Computed values

| compound | space group | system | theory | remark | quadrupole coupling eQVzz/h of ⁶³Cu [MHz] |
|---|---|---|---|---|---|
| cubic magnesium monoxide (MgO) | Fm-3m, no. 225 | Cu dopant on a Mg site, charge 0, spin 1/2, about D4h symmetry, nucleus: Cu with 6 O at 2.03 to 2.16 Å, part of the defect and with the most spin | PBEsol on HSE06 geometries | not checked against measurements | -112 |